First-principles data

Li2Bi2O2SSe (P4mm) | LDA+U | calculated energy gap 1.2 eV
Pd2AgGa (P4/mmm) | r2SCAN | length of lattice vector a 2.937 angstrom | c lattice constant 7.050 angstrom | D_calc 10.66 g cm⁻³ | mean nearest-neighbor separation 2.657 angstrom | average distance from Pd to its 13 nearest neighbors 2.820 angstrom
Ti5CuAl4 (P4/mmm) | HSE06 | density of states within about 0.2 eV of the Fermi energy 0.558 states/eV per atom
KRbZrClI3Br2 (P1) | LDA | E_f -1.8 eV per atom
MgBeGe2P4 (I-4), -2% biaxial strain in the (110) plane | HSE06 | calculated energy gap 1.7 eV
Al5PSb4 (I-4) | DD-PBE0 | calculated energy gap 1.6 eV
La2Ag2O5 (C2/m), at a pressure of 4 GPa | EV93 | density of states within about 0.2 eV of the Fermi energy 0.274 states/eV per atom
LiMgRhH6 (F-43m) | PBEsol | elastic stiffness constant C44 45.66 GPa | isotropic Poisson ratio (VRH) 0.214 | longitudinal acoustic velocity (polycrystalline average) 5.870 km s⁻¹ | polycrystalline transverse sound velocity 3.543 km s⁻¹ | Debye temperature (elastic) 589.9 K